Computed values

According to HSE06@PBE, tetragonal sodium tantalum oxide has a calculated bandgap of 4.07 eV. Experiment gives NaTaO3 (perovskite) a band gap of 4.0 eV (approximate value).

At the MACE-MPA-0 (machine-learned potential) level, tetragonal Mn₆ZnInC₂ (P4/mmm) shows a ΔE_f of -0.06 eV/atom.

At the LDA level, hexagonal MnVN₂Br₂ (P6̄m2) ((0001) biaxial strain, ε = +0.75%) shows a magnetic moment of 0.86 μ_B/atom.

According to SCAN, orthorhombic Co₇Rh (Amm2) has a magnetic moment of 1.63 μ_B/atom.

According to PBE, trigonal ZrWN (P3m1) (using the ZrWC cell parameters) has a mean density of states in a window of roughly ±0.2 eV centred on E_F of 0.408 states/eV per atom, an average band velocity magnitude at E_F of 5.568 10⁵ m/s, an unscreened plasma energy averaged over polarisation directions of 5.008 eV, an intraband plasma energy for polarisation parallel to the basal plane of 4.759 eV, a Drude plasma frequency for light polarized along c of 5.473 eV and a direction-averaged ρλ of 11.76 10⁻¹⁶ Ω m².

According to r2SCAN, In2AuSb3 (Imm2) has a volumetric mass density of 6.641 g/cm³, an average nearest-neighbor distance ⟨d_NN⟩ of 2.724 Å, a cell length a of 4.643 Å, a lattice constant b of 14.10 Å, a c of 6.051 Å and an average nearest-neighbor distance at the 4-coordinate Au site of 2.661 Å.

At the PBE+D3(BJ) level, trigonal Ta₄RuS₈ (P3̄m1) ((0001) biaxial strain, ε = -1.5%) shows a mean atomic volume of 16.9 A^3/atom.

At the r2SCAN level, tetragonal YTaAg₃Ga₃ (P4̄m2) shows a ΔE_f of -0.09 eV/atom.